DFT results

According to HSE06, a N-on-C substitution (site 2 of 3) in rhombohedral Al2 C3 Ti4 V1 in #160 (1 in every 12 substituted) has an energy of substitution of -2.02 eV.

According to SevenNet-0 (machine-learned potential), a Cl-on-Te substitution in orthorhombic Te1 Ti1 in #62 (1 in every 16 substituted) has an energy of substitution of 0.24 eV.

According to PBEsol, Ti substituting for Au in AuIn2 in Fm-3m (1 in 8) has an energy of substitution of 1.67 eV.

At the r2SCAN+rVV10 level, a Zr-on-Hf substitution in monoclinic Hf1 O6 Sn1 Sr2 in #14 (1 in every 4 substituted) shows an energy of substitution of 0.26 eV.